Compound	Symmetry	Case	Method	Remark	Result
ZrPtPd2	P4/mmm	Hf substituting for Zr, 1 in 8	OFR2	doubtful: the average over energy may be far from the value at the Fermi level itself, and can even change the other way	density of states within about 0.4 eV of the Fermi level 0.484 states/eV per atom
Nb5SnGe2	Fmmm	neutral Sn interstitial, 32-atom cell	DFT-PBEsol	-	density of states within about 0.4 eV of the Fermi level 0.529 states/eV per atom
Ca-Au-Al compound CaAuAl	P4/nmm	In-on-Al substitution (InAl), 1 in 8	DFT-PBEsol	-	density of states within about 0.4 eV of the Fermi level 0.462 states/eV per atom
Mo3Se7TeV	P3m1	S-on-Se substitution (S_Se) (site 4 of 7), 1 in 21	rVV10	-	density of states within about 0.4 eV of the Fermi level 0.240 states/eV per atom; spin polarisation near the Fermi level -20.85 %; net spin moment of the cell 2.728 μB; largest spin moment on one atom 0.874 μB
Sr2IrAuIn4	Amm2	neutral In vacancy (12-fold site), 32-atom cell	DFT-r2SCAN	-	density of states within about 0.4 eV of the Fermi level 0.477 states/eV per atom
As2La2O2PdZn	P-4m2	neutral vacant La site (VLa), 32-atom cell	BEEF-vdW	-	density of states within about 0.4 eV of the Fermi level 0.381 states/eV per atom
Mg-Sc-Ni compound MgSc2Ni	P4/mmm	neutral Sc antisite on the Ni site (ScNi), 32-atom cell	optPBE-vdW	-	density of states within about 0.4 eV of the Fermi level 0.934 states/eV per atom
zirconium niobium aluminum carbide Zr3NbAl2C2	P3m1	neutral Nb antisite on the Zr site (NbZr) (site 1 of 3), 32-atom cell	DFT-HSE06	-	density of states within about 0.4 eV of the Fermi level 0.277 states/eV per atom
Ta-Pd compound TaPd2	Immm	Mg-on-Pd substitution (MgPd), 1 in 18	DFT-HSE06	-	density of states within about 0.4 eV of the Fermi level 0.452 states/eV per atom
Ge2Ru3SiZr3	P-62m	-	DFT-PBEsol	-	density of states within about 0.4 eV of the Fermi level 0.487 states/eV per atom
Sr-Mg-Y compound Sr3Mg4Y	P4/mmm	neutral Mg antisite on the Sr site (MgSr) (next to 8 Mg, 5 Sr and 1 Y), 32-atom cell	DFT-r2SCAN	-	density of states within about 0.4 eV of the Fermi level 0.866 states/eV per atom
Mn-Rh-Cu compound Mn2Rh9Cu	P4/mmm	neutral vacant Rh site (VRh) (site 1 of 4), 48-atom cell	DFT-r2SCAN	-	density of states within about 0.4 eV of the Fermi level 1.253 states/eV per atom; spin polarisation near the Fermi level 32.40 %; net spin moment of the cell 27.39 μB; largest spin moment on one atom 3.849 μB
PtAu3B4	C222	-	MVS	-	density of states within about 0.4 eV of the Fermi level 0.253 states/eV per atom
zirconium titanium nitride Zr3Ti2N5	I4/mmm	neutral vacant Zr site (VZr) (site 1 of 2), 50-atom cell	DFT-HSE06	-	density of states within about 0.4 eV of the Fermi level 0.266 states/eV per atom
dizirconium silicide	I4/mcm	Y-on-Zr substitution (YZr), 25% Y	MS-PBEl	-	density of states within about 0.4 eV of the Fermi level 0.891 states/eV per atom
IrNiSe4	C2/m	Te substituting for Se (next to 2 Ir and 1 Ni), 1 in 24	r2SCAN+D3(BJ)	-	density of states within about 0.4 eV of the Fermi level 0.409 states/eV per atom